Simulation summary

Within r2SCAN with HSE06 band edges, S vacancy in Ag2Ga2SeS3 in C2 (site 4c at 0.25 0.23 0.29) is found to have an emission width at 300 K (hole capture at charge -1) of 0.28 eV.

Within r2SCAN with HSE06 band edges, interstitial Fe (Fe(i)) in w-AlN is found to have an emission width at 300 K (hole capture at charge 0) of 0.72 eV.

Within HSE06, the (001) face of Sn2H3CPO3Cl2 in No. 2 (top layer Sn, then Cl, from the bulk band edges) is found to have an electron affinity of 2.15 eV.

Within r²SCAN, the (131) face of Mn2Ir in No. 63 (top layer Mn2Ir, then Mn2Ir) is found to have a moment within spheres of topmost atoms (Mn) of 3.94 μB.

Within r²SCAN, the (201) face of cubic Dy2O3 (top layer O, then Dy, DyO2, 2 O and O) (remark: 4f levels left out) is found to have a theoretical gap at face of 2.73 eV.

A random substitutional alloy of Zn0.25Ni0.75CO3 in No. 167 was studied in r2SCAN+U, where its formation energy equals -1.54 eV/atom.

P substituting for S (PS) in changchengite (BiIrS) was studied in r2SCAN with HSE06 band edges, where its transition level above valence band (0/-1) equals 0.01 eV and its transition level below conduction band (0/-1) equals 1.39 eV.

Within r2SCAN+rVV10, the (001) surface of BaRuGe in P4/nmm (ending in Ba over Ge) is found to have an outer atoms move out from slab middle (Ba) of 0.07 Å.

Within r2SCAN+rVV10, the (0001) surface of HgIn4As4Se in R3m (ending in half a plane of Hg over Se) is found to have a work function of 5.46 eV.

Within HSE06, PdTi2S6 in No. 2 is found to have a theoretical layer band gap of 1.02 eV.

Within HSE06, antisite F on the O sublattice (FO) in Te2O3F2 in No. 2 (2i position, fractional coordinates 0.14, 0.68, 0.07) (remark: further charges may be stable) is found to have a transition level above valence band (+1/-1) of 3.46 eV and a transition level below conduction band (+1/-1) of 1.20 eV.

Within r2SCAN+U, Ca3NiMnO6 in No. 167 is found to have an energy above hull of 2 meV/atom and a density of 4.34 g/cm³.

Within r²SCAN, the (0001) face of Ag6SbF12 in No. 148 (top layer 3 F, then 3 F and 3 Ag) is found to have an outer atoms move out from slab middle (F) of -0.02 Å.

Within HSE06, interstitial O in Ca6HfO8 in Fm-3m is found to have a transition level above valence band (+1/0) of 0.91 eV, a transition level below conduction band (+1/0) of 4.93 eV, a transition level above valence band (0/-1) of 3.47 eV, a transition level below conduction band (0/-1) of 2.38 eV, a transition level above valence band (-1/-2) of 4.13 eV and a transition level below conduction band (-1/-2) of 1.72 eV.

A defect pair of Be substituting for B and a N-site vacancy (BeB–VN) in c-BN was studied in PBE0 (remark: Be_B–v_N(-2) has rearranged away from the named sites), where its transition level above valence band (-1/-2) equals 5.85 eV.

Within HSE06, interstitial O in pyrochlore Y2Ge2O7 in Fd-3m is found to have a transition level above valence band (+1/0) of 0.96 eV, a transition level below conduction band (+1/0) of 4.23 eV, a transition level above valence band (0/-1) of 2.91 eV, a transition level below conduction band (0/-1) of 2.27 eV, a transition level above valence band (-1/-2) of 3.58 eV and a transition level below conduction band (-1/-2) of 1.61 eV.